First-principles data

Q: What does MACE-MPA-0 (machine-learned potential) give for a neutral vacant In site (Va(In)) (next to 4 As) in In5P2As3 (Imm2) (30-atom supercell, referenced to the pure elements)?
A: The formation energy is 2.06 eV.

Task: estimate the MACE-MPA-0+D3(BJ) (machine-learned potential) result for a neutral vacant Sb site (Va(Sb)) in tetradymite-type Sb2SeTe2 (35-atom supercell, referenced to the pure elements).
Answer: formation energy 1.09 eV

Task: estimate the DFT (r2SCAN) result for a neutral vacant O site (Va(O)) (4-fold site) in HfO2 (Pca2_1) (supercell size: 24 atoms, chemical potential limit: Hf-rich) (remark: doubtful: it includes the strain energy of another functional's geometry).
Answer: formation energy 0.89 eV

Task: estimate the DFT (PBEsol) result for a neutral vacant Ti site (Va(Ti)) in beta-TiCl3 (P6_3/mcm) (supercell size: 24 atoms, chemical potential limit: Ti-rich) (remark: doubtful: it includes the strain energy of another functional's geometry).
Answer: formation energy 2.56 eV